Relaxed structures from a DFT study of the aqueous cleavage of the Al-N bond of AlF2(H2O)-NHAl(OH)2(H2O) (a cluster model of AlN) by F⁻; 3 further explicit waters

They can include metastable forms and fragments. Learned potentials proposed many of the starting structures.

The reactants' complex (2 Al, 3 F, 13 H, 1 N and 7 O atoms, charge -1, singlet), relaxed in B3LYP-D4 in a continuum of water:
26
pbc="F F F"
O 1.293 -0.002 0.357
Al -0.319 -0.162 1.155
O -0.345 -1.818 1.729
O -0.403 1.117 2.336
N -1.674 0.075 -0.175
Al -1.261 0.966 -1.81
O -0.369 2.428 -1.585
F -0.451 -0.207 -2.776
F -2.738 1.322 -2.587
F 2.045 2.154 -0.394
O 1.519 -1.71 -1.612
O 1.217 3.314 1.884
O 0.088 -3.605 -0.253
H 1.648 0.954 0.028
H -1.093 -2.096 2.276
H -1.259 1.327 2.734
H -2.453 0.583 0.263
H -2.065 -0.846 -0.406
H 1.041 -2.473 -1.202
H 0.525 2.379 -1.182
H 0.847 -1.267 -2.17
H 0.615 -4.339 0.096
H 0.606 2.58 2.126
H 1.594 2.997 1.031
H 1.47 -0.665 -0.387
H -0.08 -3.007 0.525

The products' complex (2 Al, 3 F, 13 H, 1 N and 7 O atoms, charge -1, singlet), relaxed in B3LYP-D4 in a continuum of water:
26
pbc="F F F"
O -2.264 0.844 -2.178
Al -1.625 0.116 -0.724
O -2.793 -0.577 0.392
O -0.368 -1.055 -1.058
N -0.793 1.632 0.158
Al 2.037 -0.847 1.752
O 0.969 -2.106 1.18
F 1.063 0.514 2.092
F 3.181 -0.389 0.561
F 2.895 -1.281 3.154
O 1.137 2.753 -1.799
O -1.562 -2.082 2.352
O 1.924 0.139 -1.897
H -2.798 0.302 -2.773
H -3.531 -0.028 0.688
H 0.693 2.946 -2.637
H 0.043 -1.505 -0.288
H -1.47 2.296 0.545
H 1.327 -2.992 1.028
H -0.651 -2.128 1.983
H -0.19 1.324 0.936
H -0.185 2.158 -0.495
H -2.052 -1.543 1.686
H 1.462 1.82 -1.892
H 2.483 -0.003 -1.109
H 1.068 -0.308 -1.656

An intermediate (2 Al, 3 F, 13 H, 1 N and 7 O atoms, charge -1, singlet), relaxed in B3LYP-D4 in a continuum of water:
26
pbc="F F F"
O 1.176 0.947 -2.79
Al 0.077 0.841 -1.425
O -0.622 -0.769 -1.565
O -1.137 2.122 -1.323
N 1.061 1.072 0.211
Al 0.819 -0.04 1.769
O 2.114 -1.364 0.999
F -0.269 -1.403 1.83
F 1.962 0.208 3.043
F -0.403 1.067 2.457
O -2.58 1.585 0.944
O -2.611 -1.166 0.449
O 1.24 -2.591 -1.143
H 1.713 1.746 -2.872
H -1.368 -0.96 -0.96
H -1.723 2.234 -2.084
H 0.903 2.04 0.509
H 2.052 1.035 -0.051
H 1.817 -1.879 0.183
H 3.015 -1.053 0.819
H -1.833 1.449 1.568
H -2.125 1.844 0.102
H -1.841 -1.369 1.02
H -2.743 -0.2 0.598
H 0.82 -3.442 -0.944
H 0.486 -1.956 -1.344

An intermediate (2 Al, 3 F, 13 H, 1 N and 7 O atoms, charge -1, singlet), relaxed in B3LYP-D4 in a continuum of water:
26
pbc="F F F"
O 0.078 2.331 0.509
Al -0.123 1.747 -1.156
O 1.319 0.971 -1.828
O -0.78 3.042 -2.133
N -1.222 0.234 -0.884
Al -0.671 -1.322 0.279
O 0.901 -1.482 -0.954
F -1.97 -0.962 1.474
F -1.624 -2.466 -0.692
F 0.062 -2.629 1.291
O 2.604 -2.931 0.671
O 0.549 -0.098 1.39
O -2.211 1.694 2.056
H 1.225 -0.605 -1.314
H 2.164 1.437 -1.874
H 0.409 -0.229 2.341
H -0.777 2.932 -3.094
H -1.429 -0.192 -1.793
H 0.626 3.104 0.702
H 1.673 -1.943 -0.55
H 2.802 -3.83 0.368
H -2.137 0.531 -0.534
H 0.455 0.884 1.223
H 1.696 -2.98 1.058
H -1.447 2.037 1.547
H -2.172 0.725 1.896

The reactants' complex (2 Al, 3 F, 13 H, 1 N and 7 O atoms, charge -1, singlet), relaxed in B3LYP-D4 in a continuum of water:
26
pbc="F F F"
O 1.767 -1.361 0.407
Al 1.296 -0.5 1.887
O 2.487 -0.577 3.168
O -0.277 -1.076 2.457
N 0.84 1.249 1.307
Al -0.401 1.532 -0.235
O -1.59 1.557 -1.838
F 0.494 2.935 -0.863
F -1.58 2.501 0.668
F -0.779 -0.323 -3.296
O 0.758 0.345 -1.326
O -1.761 -2.008 -1.588
O -1.457 -0.09 0.289
H -2.534 1.478 -1.63
H 3.41 -0.395 2.947
H -0.388 -2.015 2.657
H 1.695 1.76 1.065
H 0.447 1.775 2.093
H 0.315 -0.04 -2.132
H -1.379 0.833 -2.517
H 1.181 -0.398 -0.804
H -1.167 -0.53 1.137
H -1.383 -1.459 -2.33
H -1.125 -2.727 -1.453
H 2.685 -1.644 0.306
H -1.554 -0.822 -0.379

A reactant or product on its own (2 Al, 2 F, 7 H, 1 N and 4 O atoms, singlet), relaxed in B3LYP-D4 in a continuum of water:
16
pbc="F F F"
O -0.014 -1.773 -0.159
Al 1.081 -0.529 0.663
O 1.493 -1.25 2.181
O 2.445 -0.096 -0.315
N -0.18 0.907 0.766
Al -1.293 1.266 -0.74
O -1.619 -0.323 -1.424
F -2.704 2.082 -0.268
F -0.389 2.235 -1.804
H 0.355 -2.558 -0.596
H 2.25 -0.906 2.674
H -0.792 0.728 1.573
H -2.516 -0.592 -1.665
H 0.332 1.763 1.015
H -0.744 -1.342 -0.761
H 2.294 0.387 -1.139
